Calculated properties

We ran PBEsol on CaSnO2S [P4/mmm] (remark: without LO-TO splitting) and found that its highest-frequency Γ mode without LO–TO splitting is 689 cm⁻¹.
When trigonal In2Al4As4BiP [P3m1, No. 156] is calculated with PBEsol, the volume per atom is 25.3 Å^3/atom.